DFT results

Al3In (I4/mmm), neutral In vacancy, 36-atom cell; DFT (PBE); average outward displacement of the defect's nearest neighbors -0.135 Å; largest host-atom relaxation distance 0.252 Å
GeSi5N8 (I-4), Ga replacing Si (Ga_{Si}) (site 1 of 2), 1 out of 10; HSE06 hybrid DFT; theoretical maximum bandgap in the neighbourhood of the Fermi energy 4.390 eV; theoretical energy gap between occupied and unoccupied states 0.000 eV; net spin magnetic moment per cell 0.996 μ_B; largest local magnetic moment (spin contribution) 0.086 μ_B